Calculated properties

compound  symmetry  theory  result
HoNiP  P63/mmc, #194  DFT-r2SCAN  E_form -1.4 eV atom⁻¹
YbPdIn4  Cmcm, #63  DFT-r2SCAN  bulk modulus 66 GPa